Simulation summary

At the r2SCAN molecular dynamics level, the recoil ejection of Si from the surface of Si0.5Ge0.5(100)-(2×1), with one H on each dimer atom (kick along the outward normal to the Si atom, which has 3 Si-Ge and 1 Si-Si bonds to the surface and lies 2.69 Å below the highest atom, 1.22 nm² cell at 0 K, one trajectory after a recoil of 11.6 eV) shows a normal kinetic energy of the Si atom at 56.05 fs of 2.91 eV, a normal kinetic energy of the Si atom at 68.57 fs of 2.09 eV, a normal kinetic energy of the Si atom at 81.77 fs of 1.54 eV, a normal kinetic energy of the Si atom at 99.37 fs of 1.03 eV, a normal kinetic energy of the Si atom at 119.17 fs of 0.67 eV and a normal kinetic energy of the Si atom at 145.57 fs of 0.43 eV.

At the r2SCAN+rVV10 level, the etch step (*Si)2(*SiCl)SiCl + HCl(g) → (*Si)2SiCl2 + *SiHCl (HCl breaking the Si-Si dimer bond; doped with As; As in place of a subsurface Si, two bonds from the site) on Cl-Si(100) surface (2×1, 1 Cl on each dimer atom) (1.18 nm² cell) (remark: not checked against measurements; a state is metallic, and so sensitive to the k-mesh) shows an adsorption energy of the pre-reaction complex (negative if exothermic) of -0.16 eV.

According to PBE0-D3(BJ)/SMD//B3LYP-D4, the aqueous oxidation of the Si-P bond of SiH2(OH)-PH2 (a cluster model of phosphorus-doped silicon) by H2O2 (3 further explicit waters, etchant at 1 mol/L, multistep oxidation) (remark: this method missed its lab check; in ωB97M-V/SMD it lies below a neighboring minimum, so is no barrier from that side) has a free energy at 25 °C of the second activated complex (2 hydrogen transfers) relative to the sum of the individual reactant free energies of 69.4 kJ mol⁻¹.

At the TASK level, an N vacancy near the interface of Al2SiO5 on GaN(0001) (4.1 Å into the GaN from interface 1, the Ga face, (0001), of GaN against Al2SiO5, at a site bonded to 4 Ga) (remark: one site in one model; the same calculation in HSE06 missed its lab check) shows a U_eff (q = +2) of -0.14 eV, a U_eff (q = +1) of 2.69 eV and a U_eff (q = 0) of 0.11 eV.

At the r2SCAN meta-GGA level, a Ga atom (with a share of the trapped electrons; neighbours O at 1.92, 1.94 and 1.97 Å; nearest metal Ga at 2.48 Å; 1.56 Å from the defect) at an O vacancy with one H 2.9 Å away (charge -1; as H on metal; the missing O was bonded to 3 Ga; the metals nearest to the vacant site are Ga at 1.6 Å, Ga at 1.6 Å, Ga at 2.1 Å, Ga at 3.4 Å and Ga at 3.4 Å) in Ga-Zn-O in the amorphous phase (Ga:Zn at. ratio 5:1) (remark: such values missed their lab check; a learned potential made the glass; metals trap two of the electrons) shows a ⁷¹Ga QCC (C_Q) of 28.8 MHz and an EFG asymmetry parameter η of 0.72.

According to r2SCAN on r2SCAN+rVV10 geometries, an N atom (in C8H25N4Ti; bonded to H, 2 C and Ti; donating an H bond to O) of reacted Ti(NMe2)4 (turned into C8H25N4Ti (with H from the slab, on O)) on hydroxylated anatase TiO₂(001) at a terminal OH coverage of 4.7 nm⁻² (coverage 0.78 per nm²) (remark: the real surface's full reconstruction is left out; other products may be lower) has a ground-state QTAIM charge of N of -1.22 e, a Bader charge of N with the core hole (hole charge included) of -1.34 e and a core-hole-induced increase in the adsorbate's Bader electron count (overestimates CT) of 0.11.

According to DD-PBE0 on HSE06 geometries, beryllium substituting for boron complexed with carbon substituting for nitrogen in h-boron nitride (at the measured lattice, charge +1, spin 1/2, about Cs symmetry, nucleus: C with 2 B at 1.53 Å and 1 Be at 1.75 Å, part of the defect, 2.59 Å from the atom with the most spin) has an isotropic HFCC for ¹³C of 22.6 MHz, an anisotropic ¹³C HFC A_aniso (A∥ = A_iso + 2A_aniso) of -35.9 MHz and a Voronoi spin population of the atom of -0.119 electrons.

According to HSE06 on r2SCAN geometries, monoclinic β-Ga₂O₃ (C2/m) with 4.17% of the Ga atoms replaced by Te (1.6×10²¹ cm⁻³) (periodic array of neutral dopants, site beside 6 O, at the undoped r2SCAN lattice, site symmetry m, no spin-orbit coupling) (remark: not checked against measurements; another form is close in energy, and other methods may prefer it) has a computed average position of the spin-minority impurity-derived gap band with respect to the valence band top of 1.58 eV, a computed offset from the valence band maximum to the lower edge of the minority-spin in-gap dopant band of 1.32 eV, a computed energy from the top of the valence band to the top of the minority-spin impurity band within the bandgap of 1.67 eV, an occupied fraction of the minority-spin impurity band in the gap of 100 %, a degree of localisation on Te of the minority-spin impurity band in the gap of 27 % and a weight on the first coordination shell of Te of the minority-spin impurity band (IB) within the bandgap of 60 %.

At the rev-vdW-DF2 level, an ordered monolayer of the carboxylic acid C9H18O2 (R-COOH → RCOO* + ½ H2, R = octyl) on bare Cu(110) substrate (5.58 molecules per nm², 1 per cell) (remark: this kind of calculation missed its lab check; such changes were mostly too negative; a thicker slab binds a little more weakly) shows a work function change upon coating of -0.12 eV.

At the PBEsol on r2SCAN geometries level, gold diffusing by the vacancy mechanism in dimolybdenum carbide (space group No. 60) (on Mo's site, paired with a vacancy of Mo, axes a < c < b) (remark: not checked against measurements) shows a vacancy–solute binding energy, positive for attraction of 0.54 eV.

At the DD-RSH-CAM level, calcium substituting for antimony in stibnite antimony sulfide (on the 4c site with 6 S neighbours at a mean 2.84 Å) (remark: a lower state may be missing; this method missed its lab check) shows a highest stable charge state of 1 e and a lowest stable charge state of -1 e.

According to DD-r2SCAN, calcium substituting for aluminum complexed with a vacant nitrogen site in wurtzite aluminum nitride (space group No. 186) (net spin 1 μB at charge +1 and 0 μB at charge 0) has a total mass-weighted distortion ΔQ (+1/0) of 3.48 amu^½ Å and a largest atomic displacement between the +1 and 0 charge states of 0.54 Å.

According to LAK ΔSCF on r2SCAN geometries, an O atom (neighbours Ga at 1.87 Å (which has 4 O), Ga at 1.91 Å (5 O), Zn at 2.02 Å (4 O)) in non-crystalline In–Ga–Zn oxide with [In]:[Ga]:[Zn] = 1:1:4 (defect-free, quenched sample 6) (remark: not checked against measurements; a learned potential made the glass) has an O 1s core-level binding energy shift relative to the O average in the defect-free film of 0.41 eV.

At the r2SCAN+rVV10 level, the reaction WF5* → WF4* + F* (further dissociation; following WF6 → WF5* + F*; the grafted W is bonded to one N of the surface) on bare TiN(100) (1.16 nm² cell) (remark: not checked against measurements; its electronic state is in doubt) shows a reaction energy ΔE of 0.53 eV and a reaction energy for forming the product at the most favourable site found of 0.38 eV.

According to TASK on r2SCAN geometries, InP (F-43m) with Cl on 3.12% of the P sites (6.1×10²⁰ cm⁻³) (periodic array of neutral dopants, at the undoped r2SCAN+rVV10 lattice, site symmetry m, no spin-orbit coupling) (remark: not checked against measurements; the host is distorted throughout the cell) has a computed ⟨E⟩ − Ev of the impurity band in the bandgap of 0.27 eV, a computed offset from the valence band maximum to the bottom of the in-gap dopant band of 0.22 eV, a computed in-gap impurity band maximum above the valence band edge of 0.31 eV, an occupancy of the in-gap impurity band of 100 %, a weight of the in-gap impurity states on the Cl site of 9 % and a contribution of the atoms neighboring Cl to the in-gap impurity band of 32 %.

At the ωB97M-V/SMD//B3LYP-D4 level, aqueous-phase scission of the aluminum–nitrogen bond in AlF₂(H₂O)-NHAl(OH)₂(H₂O) (a molecular model for AlN) by H₃PO₄ (3 further explicit waters, etchant at 1 mol/L, a path on which the metal first binds the new group) (remark: this method missed its lab check; no saddle was found, so a constrained structure stands in for it; includes the metal's uptake of water; the metal may hold too few waters; forms with a further bridge, which can be much lower, were left out) shows an electronic energy of the second transition state (Al–N bond breaking) with respect to the isolated reactants of -62.1 kJ mol⁻¹.

At the LAK on r2SCAN geometries level, MgZnO₂ (Pmc2₁) with 6.25% Mo substitution for Mg (1.3×10²¹ cm⁻³) (ordered alloy, periodic array of neutral dopants, at the undoped r2SCAN lattice, site symmetry 1, no spin-orbit coupling) (remark: not checked against measurements; another form is close in energy, and other methods may prefer it) shows a Fermi level position above the CBM of 0.957 eV.

At the r2SCAN meta-GGA level, an unsupported 0.82-nm-thick nanosheet with (112̄0) faces, made of Al₃Cu₂ (space group No. 164) (4 atomic layers, 300 K, current along [0001]) (remark: not checked against measurements) shows a ballistic conductance divided by width (Gb/W) of 5.17 G₀/nm, a Sharvin conductance per unit cross section GSh/A of 0.489 ×10¹⁵ S/m², a per-area ballistic conductance ratio (G/A)/(G/A)_bulk of 0.920 and a (σ/τ)/(σ/τ)_bulk at equal constant τ of 0.767.

According to HSE06 hybrid DFT, a V_O–F complex near the m-HfO₂(001)/a-SiO₂ interface (5.9 Å into the monoclinic HfO2 from interface 1) (remark: one site in one model; not checked against measurements) has a passivation reaction energy (negative if exothermic) exchanging atoms with F2 molecules (Fermi level at mid-gap of monoclinic HfO2) of -5.47 eV and a passivation reaction energy (negative if exothermic) from HF, releasing 1/2 H2 (Fermi level at mid-gap of monoclinic HfO2) of -2.57 eV.

At the ωB97M-V//r2SCAN+rVV10 level, Ti(OiPr)4 adsorbed on bare Cu2O(111) (coverage 0.81 per nm², intact) (remark: not checked against measurements) shows an electronic adsorption energy ΔE_ads, exothermic negative of -3.74 eV.

At the HSE06 (partly with r2SCAN force constants) + T-matrix and Boltzmann transport level, H on C's site in 4H-SiC (space group P63mc) (4H polytype, quasi-cubic (k) C site, charge -1, H relaxed off the site, no free-carrier scattering, averaged over directions) (remark: the same calculation in r2SCAN missed its lab check on dopants that give free carriers; the defect's scattering is probably a little low; from a small supercell, whose images affect the defect strongly; rough, as an atom is too loosely held to be harmonic) shows a lattice thermal conductivity κL (300 K, 1e17 defects/cm³) of 463 W/m·K, a phononic thermal conductivity at 300 K with 1 × 10¹⁸ defects per cubic centimeter of 418 W/m·K, a lattice thermal conductivity at 300 K for a defect concentration of 1 × 10¹⁹ cm⁻³ of 271 W/m·K and a lattice contribution to the thermal conductivity at 300 K with 1 × 10²⁰ defects per cm³ of 95.3 W/m·K.

At the r2SCAN-D4//ωB97X-D3(BJ) level, the gas-phase ion-pair formation e⁻ + TeH(SMe) → TeH⁻ + SMe⁺ (rearranged) + e⁻ (remark: not checked against measurements) shows a 0 K thermochemical threshold energy of 8.00 eV.

At the rev-vdW-DF2 level, SiH₂CH₃ on Si-terminated tetragonal WSi₂(112) with 4.0 N(CH₃)₂ nm⁻² preadsorbed (1.24 nm² cell) (remark: this method missed its lab check on clean surfaces; an adsorbed state may be short-lived) shows an E_ads − E_ads(clean surface), positive if weaker of 0.53 eV.

According to optB88-vdW//rev-vdW-DF2, the dissociation of adsorbed Al(CH₃)I₂ into adsorbed Al(CH₃)I and I on Mo(110) (remark: the same calculation in rev-vdW-DF2 missed its lab check; a bond is so stretched that an adsorbate may be little more than its pieces; a pose with a barely broken bond is lower) has a transition-state energy relative to the adsorbed reactant of 0.12 eV.

At the ωB97M-V//ωB97X-D3(BJ) level, the gas-phase fragmentation [SeCl(NiPr₂)]⁻ (weakly associated fragments) → [Se(NiPr₂)]⁻ + Cl (remark: not checked against measurements) shows a dissociation energy at 0 K of 3.03 eV.

According to HSE06 ΔSCF on r2SCAN+rVV10 geometries, a surface Ga atom (bonded to 3 N, and to Cl of the adsorbate; 0.1 Å below the adsorbate-free surface's top heavy atom; Ga-N 1.88 to 1.97 Å, Ga-adsorbate Cl 2.52 Å) beside intact adsorbed Si2Cl6 on bare GaN(101̄0) surface (coverage 1.01 per nm²) (remark: its lab check passed, but had no case like this; partly dissociated, with a bond stretched by over 18%; at best metastable, as a reacted form is lower) has a Ga 2p3/2 relative binding energy (substrate line set to zero) of 1.49 eV.

According to binary-encounter-Bethe (BEB) theory on G0W0 levels//ωB97X-D3(BJ), gaseous CoOF (name: fluorooxocobalt) (remark: not checked against measurements) has a σ_max (total electron-impact ionization) of 6.23 Å² and an incident electron energy at maximum ionization cross section of 115 eV.

At the ωB97M-V//r2SCAN+rVV10 level, the ligand transfer F* + NbCl5 → Cl* + NbFCl4, which hands Cl to a top La atom (originally bonded to 9 F) on LaF3(0001) (1.33 nm² cell) (remark: not checked against measurements) shows an adsorption energy of the unreacted molecule (negative = exothermic) of -1.85 eV, an E_rxn, isolated reactants to isolated products of -0.50 eV, a reaction energy from the separated reactants to the adsorbed products, before desorption of -1.21 eV and a product desorption energy of 0.71 eV.

According to RPBE on r2SCAN geometries, one impact of a neutral 25 eV Ar atom on unterminated amorphous Al₂O₃ (incident along the normal, aimed at a point 0.1 Å from the highest atom, which is O, on a line that passes 0.10 Å from O at the top and 1.49 Å from Al 0.5 Å below the top, slab at 0 K) (remark: not checked against measurements; one trajectory, not a mean; a learned potential made the glass) has a ΔE from the pre-impact slab and free projectile to the relaxed slab and everything that left it, at rest of 0.80 eV.

At the RPBE//rev-vdW-DF2 level, on Rh(100), the step Rh(cyclo-CCHCHCHCH)(C₂H₄)₂(a) → Rh(C₂H₄)₂(a) + cyclo-CCHCHCHCH(a) (remark: this method puts whole depositions too far uphill; an adsorbate's ring lies on the surface, and has nearly left its metal) shows an energy change of the surface reaction, each species adsorbed on its own of 0.04 eV.

At the r2SCAN+rVV10 level, the reaction Co(CH3CN)2* + 2 Cl* → CoCl2(CH3CN)2(g) at the added Co atom (originally bonded to 4 Cl) on CoCl₂(101̄4) with a single CoCl₂ unit added (1.49 nm² cell) (remark: not checked against measurements) shows an etch product desorption energy of 1.85 eV.

According to RPBE on rescaled r2SCAN geometries, an unsupported 1.78-nm-thick nanosheet with (101̄1) faces, made of titanium (space group No. 194) (16 atomic layers, both faces Ti-terminated and cut 0.37 Å above the next layer, 300 K, current along [11-2-3]) (remark: not checked against measurements; functionals differ widely on its moments) has a ballistic conductance per unit width for a Fermi level shift of -0.2 eV of 8.00 G₀/nm, a ballistic conductance per unit width for a Fermi level shift of -0.1 eV of 8.52 G₀/nm, a ballistic conductance per unit width for a Fermi level shift of +0.1 eV of 9.85 G₀/nm and a ballistic conductance per unit width for a Fermi level shift of +0.2 eV of 10.1 G₀/nm.